Simulation summary

Within rev-vdW-DF2 with spin-orbit coupling, bilayer WSSe with the S–S interface (Se–W–S/S–W–Se) and AbA BcB stacking (sites lettered from the bottom, anions in capitals, doped by two symmetric gates, carriers at 300 K, atoms held fixed, steps are vacuum above minus below, each extrapolated to the plane midway between the outermost atoms) (remark: the same calculation in r2SCAN+rVV10 missed its lab check) is found to have an electrostatic potential jump at a sheet electron density of 3×10¹³ cm⁻² of -23.3 mV.